Calculated properties

Ag(111) + 20.8 O/nm² (adsorbed on the bare surface), lateral cell area of 0.86 nm²; r2SCAN+rVV10 (remark: a rebuilt layer, which a real surface needn't reach; from a provisional projection; the slab may be too thin); ICOHP_avg,before of retained Ag–Ag back bonds for surface Ag that ends up bonded to 2 added O -0.60 eV; mean ICOHP per intact Ag–Ag back bond in the modified surface, surface Ag carrying 2 added O -0.35 eV